Calculated properties

Formula  Case  Theory  Remark  Cu-N bond length in the transition state (breaking bond) [Å]  q_Bader(ads) at the TS [e]  Zero-point energy correction to the forward activation energy [eV]
reaction Cu(Me-amd)* → Cu* + Me-amd* on Al-terminated θ-CuAl2(001) precovered with 6.2 C2H5 per nm²  1.46 nm² cell, Me-amd: N,N'-dimethylacetamidinate  rev-vdW-DF2  the layer has a lower arrangement that the search missed; the barrier may be far too high, as the path may not begin at the reactant's lowest pose; the saddle has no imaginary mode on a rigid slab; the surface itself rearranges  2.49  -1.86  0.02